First-principles data

Within PBE, a sheet of GeGaSbTe4 (+3.6% biaxial strain in its plane) is found to have an average nearest-neighbor distance of 2.954 Å, a distance between the outermost atomic planes of 10.16 Å, a shortest Ga–neighbor distance in the first coordination shell of 2.816 Å and a d_max from Ga to its first coordination shell of 3.166 Å.